DFT results

LaYCu2In6 in Amm2, no. 38 was studied in WC (remark: doubtful: it includes the strain energy of another functional's geometry), where its mixing energy relative to LaCuIn3 and YCuIn3 in the I4mm structure equals 3.964 meV per atom.